[r2SCAN meta-GGA] LaAg2GaGe (space group P4/nmm): R(450 nm) = 47 %, R(550 nm) = 50 %, R(633 nm) = 50 %, R(650 nm) = 51 %
[r2SCAN meta-GGA] monoclinic intermetallic La₂PdSn₃ (space group #8): R(450 nm) = 50 %, R(550 nm) = 53 %, R(633 nm) = 56 %, R(650 nm) = 56 %